Calculations on Ti8C in Fm-3m with r2SCAN yield a shear modulus of 53 GPa and a modulus of elasticity in tension of 138 GPa.

With r2SCAN, we obtain for Ru2O5 in C2/c a shear modulus of 97 GPa and a modulus of elasticity in tension of 245 GPa.

With r2SCAN, we obtain for BaGeSb2 in I-42d a shear modulus of 11 GPa and a modulus of elasticity in tension of 30 GPa.

With r²SCAN+U, we obtain for Mg4VO5 in C2/m a shear modulus of 129 GPa and a modulus of elasticity in tension of 310 GPa.

With r²SCAN+U, we obtain for LiMnRhO4 in P3121 a shear modulus of 64 GPa and a modulus of elasticity in tension of 167 GPa.

Calculations on SrGa2GeSiO8 in P-1 with r2SCAN yield a shear modulus of 21 GPa and a modulus of elasticity in tension of 59 GPa.

With r2SCAN, we obtain for Ni2Cu3 in P4132 a shear modulus of 68 GPa and a modulus of elasticity in tension of 180 GPa.

With r²SCAN+rVV10, we obtain for B4CN4 in P3m1 a shear modulus of 415 GPa and a modulus of elasticity in tension of 923 GPa.

Calculations on V3Ni20B6 in Fm-3m with r2SCAN yield a shear modulus of 107 GPa and a modulus of elasticity in tension of 282 GPa.

As measured, B2O3 (amorphous) has a shear modulus of 6.4 GPa (solid-like (unrelaxed) modulus of the glass) and a Young's modulus of 17 GPa. Calculations on B2O3 in Cmcm with r²SCAN+rVV10 yield a shear modulus of 47.3 GPa and a modulus of elasticity in tension of 113 GPa.

Measurements on TiO2 (phase not stated) find a shear modulus of 111 GPa and a Young's modulus of 280 GPa (typical, dense ceramic). Calculations on baddeleyite TiO2 with r2SCAN yield a shear modulus of 99 GPa and a modulus of elasticity in tension of 251 GPa.

Calculations on W3Be4B4 in Immm with r2SCAN yield a shear modulus of 193 GPa and a modulus of elasticity in tension of 466 GPa.

Calculations on Ga2V2S5 in R3m with r2SCAN yield a shear modulus of 20 GPa and a modulus of elasticity in tension of 50 GPa.

With r²SCAN+U, we obtain for Cr2WO6 in Pbcn a shear modulus of 88 GPa and a modulus of elasticity in tension of 228 GPa.

Calculations on LiSrP in Pnma with r2SCAN yield a shear modulus of 30 GPa and a modulus of elasticity in tension of 73 GPa.

Calculations on HgZn2Te3 in Cc with r²SCAN+rVV10 yield a shear modulus of 21 GPa and a modulus of elasticity in tension of 54 GPa.

Calculations on La2CuMnO6 in P-1 with r²SCAN+rVV10 yield a shear modulus of 66 GPa and a modulus of elasticity in tension of 174 GPa.

Calculations on FeBe2B2 in Pnnm with r2SCAN yield a shear modulus of 114.4 GPa and a modulus of elasticity in tension of 282 GPa.

With r²SCAN+rVV10, we obtain for Re2PCl13 in P21/m a shear modulus of 7 GPa and a modulus of elasticity in tension of 18 GPa.

Calculations on La5GdO8 in P3m1 with r2SCAN yield a shear modulus of 35 GPa and a modulus of elasticity in tension of 94 GPa.

Experimentally, La2CuO4 (Cmce) has a shear modulus of 63 GPa (ceramic, corrected to zero porosity) and a Young's modulus of 152 GPa (ceramic, corrected to zero porosity). With r²SCAN+U, we obtain for La2CuO4 in Cmce a shear modulus of 65 GPa and a modulus of elasticity in tension of 169 GPa.

With r²SCAN+rVV10, we obtain for LiInTe2 in Pna21 a shear modulus of 11 GPa and a modulus of elasticity in tension of 30 GPa.

With r²SCAN+U, we obtain for Cu2GeSiO6 in Pmmn a shear modulus of 27 GPa and a modulus of elasticity in tension of 68 GPa.

With r²SCAN+U, we obtain for Cu6B12O25 in P1 a shear modulus of 104 GPa and a modulus of elasticity in tension of 262 GPa.